Computed values

Crystal  Space group  Functional  Result
AgTaWO$_{6}$  P$\bar{3}$1c  DFT-r2SCAN  number of 4d electrons per silver atom in filled states 9.9; Ag 4d-band center vs. VBM (occupied states) -1.31 eV; number of 5d electrons per tantalum atom in filled states 2.3; Ta 5d-band center vs. VBM (occupied states) -5.27 eV; number of 5d electrons per tungsten atom in filled states 3.0; W 5d-band center vs. VBM (occupied states) -5.80 eV
perovskite KVF3  Pm-3m  r2SCAN+U  number of 3p electrons per potassium atom in filled states 6.0; K 3p-band center vs. VBM (occupied states) -14.51 eV; number of 3d electrons per vanadium atom in filled states 3.4; V 3d-band center vs. VBM (occupied states) -0.84 eV; number of 2p electrons per fluorine atom in filled states 5.7; F 2p-band center vs. VBM (occupied states) -6.25 eV
SrC$_{4}$O$_{4}$·3H$_{2}$O  P$\bar{1}$  r2SCAN+rVV10  number of 1s electrons per hydrogen atom in filled states 0.4; H 1s-band center vs. VBM (occupied states) -7.93 eV; number of 2p electrons per carbon atom in filled states 2.2; C 2p-band center vs. VBM (occupied states) -6.14 eV; number of 2p electrons per oxygen atom in filled states 4.9; O 2p-band center vs. VBM (occupied states) -4.55 eV
Pd$_{4}$PtIn$_{5}$  P4/mmm  DFT-r2SCAN  number of 4d electrons per palladium atom in filled states 9.4; occupied Pd 4d band center relative to the Fermi level -3.35 eV; number of 5d electrons per platinum atom in filled states 9.1; occupied Pt 5d band center relative to the Fermi level -3.44 eV; number of 5s electrons per indium atom in filled states 1.0; occupied In 5s band center relative to the Fermi level -6.89 eV
Nb$_{4}$MoRu$_{3}$  Pmmm  DFT-r2SCAN  number of 4d electrons per niobium atom in filled states 4.0; occupied Nb 4d band center relative to the Fermi level -3.29 eV; number of 4d electrons per molybdenum atom in filled states 5.3; occupied Mo 4d band center relative to the Fermi level -2.71 eV; number of 4d electrons per ruthenium atom in filled states 7.2; occupied Ru 4d band center relative to the Fermi level -3.46 eV
Cs$_{2}$Sc$_{2}$Sb$_{2}$S  I4/mmm  r2SCAN+rVV10  number of 5p electrons per antimony atom in filled states 4.3; occupied Sb 5p band center relative to the Fermi level -1.61 eV; number of 3p electrons per sulfur atom in filled states 4.8; occupied S 3p band center relative to the Fermi level -4.58 eV
Rb$_{2}$CuHgCl$_{5}$  Cmc2$_{1}$  r2SCAN+rVV10  number of 3p electrons per chlorine atom in filled states 5.7; Cl 3p-band center vs. VBM (occupied states) -3.74 eV
CaLaPt$_{2}$Zn$_{4}$  Amm2  DFT-r2SCAN  number of 3d electrons per zinc atom in filled states 10; occupied Zn 3d band center relative to the Fermi level -7.29 eV
HfCoGe2  P4/nmm  DFT-r2SCAN  number of 4p electrons per germanium atom in filled states 2.9; occupied Ge 4p band center relative to the Fermi level -3.59 eV
CaAu$_{2}$GaAl  P4/nmm  DFT-r2SCAN  number of 3p electrons per aluminum atom in filled states 2.5; occupied Al 3p band center relative to the Fermi level -3.32 eV
elemental sulfur  C2  r2SCAN+rVV10  number of 3p electrons per sulfur atom in filled states 4.1; S 3p-band center vs. VBM (occupied states) -3.39 eV
ScHf6N  C2/c  DFT-r2SCAN  number of 3d electrons per scandium atom in filled states 1.8; occupied Sc 3d band center relative to the Fermi level -1.18 eV; number of 5d electrons per hafnium atom in filled states 2.9; occupied Hf 5d band center relative to the Fermi level -1.54 eV; number of 2p electrons per nitrogen atom in filled states 4.1; occupied N 2p band center relative to the Fermi level -5.15 eV
Cs$_{2}$SrPbBr$_{6}$  P4/mmm  r2SCAN+rVV10  number of 5p electrons per cesium atom in filled states 6.0; Cs 5p-band center vs. VBM (occupied states) -8.10 eV; number of 6s electrons per lead atom in filled states 2.0; Pb 6s-band center vs. VBM (occupied states) -6.84 eV; number of 6p electrons per lead atom in filled states 1.4; number of 4p electrons per bromine atom in filled states 5.7
Rb$_{2}$TlHgCl$_{5}$  Cmcm  r2SCAN+rVV10  number of 4p electrons per rubidium atom in filled states 6.0; Rb 4p-band center vs. VBM (occupied states) -9.79 eV; number of 6s electrons per thallium atom in filled states 1.9; Tl 6s-band center vs. VBM (occupied states) -3.64 eV; number of 6p electrons per thallium atom in filled states 0.9; number of 5d electrons per mercury atom in filled states 10
C8H2Cl5N  P21/m  r2SCAN+rVV10  number of 2p electrons per carbon atom in filled states 2.5; C 2p-band center vs. VBM (occupied states) -5.35 eV; number of 1s electrons per hydrogen atom in filled states 0.7; H 1s-band center vs. VBM (occupied states) -6.11 eV; number of 2p electrons per nitrogen atom in filled states 3.6; N 2p-band center vs. VBM (occupied states) -3.56 eV
Ag$_{3}$MnPd$_{3}$O$_{8}$  C2/m  DFT-r2SCAN  number of 4d electrons per silver atom in filled states 9.7; occupied Ag 4d band center relative to the Fermi level -3.87 eV; number of 3d electrons per manganese atom in filled states 4.8; occupied Mn 3d band center relative to the Fermi level -4.54 eV; number of 4d electrons per palladium atom in filled states 8.2; occupied Pd 4d band center relative to the Fermi level -3.88 eV